Calculations on IrSiP (No. 31) (under biaxial strain of -0.75% in the (010) plane) with PBEsol yield a strain energy of 1.989 meV per atom and an average in-plane stress (σxx + σyy)/2 (tensile > 0) of -2.806 GPa.

Calculations on Ga4Al3P3Sb4 (R3m) (-1.6% biaxial strain in the (0001) plane) with SevenNet-0 (machine-learned potential) yield a strain energy of 3.579 meV per atom and an average in-plane stress (σxx + σyy)/2 (tensile > 0) of -1.424 GPa.